Computed values

Within DD-RSH-CAM, C at the O position in MgO (Fm-3m) is found to have a displacement of the C atom from the lattice site (charge +6) of 1.77 Å.